1. initially bare Al(111), then modified (added F: 4.8 per nm²), recoil ejection of AlF from the surface, kick along the outward normal to the group AlF as a whole, which has 3 Al-F bonds to the surface and whose Al lies 1.63 Å below the highest atom, 0.83 nm² cell at 0 K: r2SCAN molecular dynamics (remark: not checked against measurements) outward E_kin of AlF after escape (estimate for 9.877 eV recoil) 0.72 eV